Computed values

Within r²SCAN, a neutral In-on-Ga antisite (site 2 of 3) in In4Ga3AlP8 (Pm) (32-atom cell, from the pure elements) is found to have an E_f of 0.33 eV. Within GGA-PBEsol, a neutral Pt interstitial in Pt5AlSn (P4/mmm) (28-atom cell, from the pure elements) is found to have an E_f of 0.15 eV. The point defect V_Sr (q = 0) in SrAg2Si2 (I4/mmm) (25-atom supercell, referenced to the pure elements) was studied in MACE-MPA-0 (machine-learned potential), where its E_f equals 3.34 eV. The point defect Mg_i (q = 0) in SrMg8Zn4 (C2/m) (26-atom supercell, referenced to the pure elements) was studied in r²SCAN (remark: doubtful), where its E_f equals 1.40 eV. Within optB86b-vdW, the point defect V_I (q = 0) (site 2 of 2) in SnI2O6F2 (P21) (44-atom supercell, referenced to the pure elements) (remark: doubtful: it includes the strain energy of another functional's geometry) is found to have an E_f of 4.20 eV. The point defect V_Pt (q = 0) (site 1 of 4) in Nb2Pt9Au (P4/mmm) (24-atom supercell, referenced to the pure elements) was studied in r²SCAN, where its E_f equals 1.11 eV. Within r2SCAN+D4, the point defect V_O (q = 0) (next to 1 Na and 3 Zn) in KNaZn3O4 (Cm) (27-atom supercell, referenced to the pure elements) is found to have an E_f of 4.19 eV. Within r²SCAN, a neutral O vacancy (site 2 of 4) in LiScAs2O7 (C2) (33-atom cell, from the pure elements) is found to have an E_f of 2.42 eV. Within r²SCAN, a neutral Hf-on-Co antisite in ScHf2Co4Si4 (C2/m) (33-atom cell, from the pure elements) is found to have an E_f of 1.87 eV. Within HSE06, a neutral H interstitial in BaTiN2 (P4/nmm) (32-atom cell, from the pure elements) (remark: doubtful: it includes the strain energy of another functional's geometry) is found to have an E_f of 0.96 eV. The point defect In_i (q = 0) in CsK2InCl6 (R3) (40-atom supercell, referenced to the pure elements) was studied in HSE06, where its E_f equals 1.19 eV. Within r²SCAN, a neutral Rh-on-Ga antisite in Li2RhGa (F-43m) (32-atom cell, from the pure elements) (remark: doubtful) is found to have an E_f of 1.73 eV. The point defect V_Fr (q = 0) (next to 1 Au and 5 Cl) in Fr4AuCl3 (Cmmm) (32-atom supercell, referenced to the pure elements) was studied in r²SCAN, where its E_f equals 4.32 eV. Within MACE-MPA-0 (machine-learned potential), the point defect V_Cr (q = 0) in CrPt4 (C2/m) (supercell of 30 atoms, under chromium-rich conditions) is found to have an E_f of 1.84 eV. Within PET-OMat-S (machine-learned potential), the point defect V_S (q = 0) in Hg3ZnS4 (P-43m) (32-atom supercell, referenced to the pure elements) is found to have an E_f of 1.43 eV. The point defect V_Zn (q = 0) in Sc5Pd4Zn (P4/mmm) (40-atom supercell, referenced to the pure elements) was studied in SOGGA (remark: doubtful: it includes the strain energy of another functional's geometry), where its E_f equals 1.60 eV. Within PET-OMAD-S (machine-learned potential), the point defect Pt_i (q = 0) in HfPt4Se10 (P-3m1) (45-atom supercell, referenced to the pure elements) (remark: doubtful: it includes the strain energy of another functional's geometry) is found to have an E_f of 0.62 eV. The point defect V_S (q = 0) (next to 2 Cd, 1 Hg and 1 Mg) in Mg2Cd3HgS6 (Cm) (36-atom supercell, referenced to the pure elements) was studied in N12 (remark: doubtful: it includes the strain energy of another functional's geometry), where its E_f equals 2.22 eV. The point defect V_Mo (q = 0) (next to 6 Te) in TaMoSe2Te2 (P3m1) (36-atom supercell, referenced to the pure elements) was studied in PET-OMat-S (machine-learned potential) (remark: doubtful: it includes the strain energy of another functional's geometry), where its E_f equals 2.98 eV. A neutral Ir vacancy in LiIrF6 (R-3) (32-atom cell, from the pure elements) was studied in GGA-PBEsol (remark: doubtful), where its E_f equals 13.07 eV. Within r2SCAN+D3(BJ)-ATM, the point defect V_Ta (q = 0) (site 1 of 3) in Ta6Nb2CN3 (P2/m) (24-atom supercell, referenced to the pure elements) (remark: doubtful: it includes the strain energy of another functional's geometry) is found to have an E_f of 4.32 eV. Within r²SCAN, the point defect V_N (q = 0) (next to 2 Li, 2 Nb and 2 Sc) in LiSc2NbN4 (Fmm2) (32-atom supercell, referenced to the pure elements) is found to have an E_f of 2.68 eV. The point defect V_Li (q = 0) (site 1 of 3) in Li5Tl2 (R-3m) (supercell of 28 atoms, under lithium-rich conditions) was studied in rVV10 (remark: doubtful: it includes the strain energy of another functional's geometry), where its E_f equals 0.71 eV. Within LDA, the point defect V_Se (q = 0) (site 8 of 8) in Cd5Zn3Se8 (Cm) (32-atom supercell, referenced to the pure elements) (remark: doubtful: it includes the strain energy of another functional's geometry) is found to have an E_f of 3.06 eV. The point defect Se_S (q = 0) (site 3 of 3) in Mg2Pb2S3Se (Pm) (32-atom supercell, referenced to the pure elements) was studied in GGA-PBEsol, where its E_f equals 0.32 eV. Within N12, the point defect Ge_Al (q = 0) in CaPt2AlGe (P4/nmm) (30-atom supercell, referenced to the pure elements) (remark: doubtful: it includes the strain energy of another functional's geometry) is found to have an E_f of 0.50 eV. Within HSE06, a neutral Se interstitial in Sc4BiSe3 (Pmmm) (32-atom cell, from the pure elements) (remark: doubtful: it includes the strain energy of another functional's geometry) is found to have an E_f of 1.02 eV. The point defect V_Au (q = 0) in CaAu4Ag2 (I4/mmm) (28-atom supercell, referenced to the pure elements) was studied in GGA-PBEsol, where its E_f equals 0.87 eV. Within r²SCAN, the point defect V_Si (q = 0) in Ba2CuGeSi2 (Fmmm) (24-atom supercell, referenced to the pure elements) is found to have an E_f of 1.94 eV. Within HSE06, the point defect Ar_i (q = 0) in Sr3Ag8Sn (Cm) (36-atom supercell, referenced to the pure elements) (remark: doubtful: it includes the strain energy of another functional's geometry) is found to have an E_f of 3.56 eV. Within PET-OMAD-S (machine-learned potential), the point defect V_In (q = 0) (next to 6 Ca and 3 Zn) in CaZnIn (P31m) (27-atom supercell, referenced to the pure elements) is found to have an E_f of 0.86 eV. Within r2SCAN+SOC, a neutral Ti-on-Ir antisite in Zr3Ti2Ir3 (P63/mcm) (32-atom cell, from the pure elements) (remark: doubtful: it includes the strain energy of another functional's geometry) is found to have an E_f of 3.01 eV.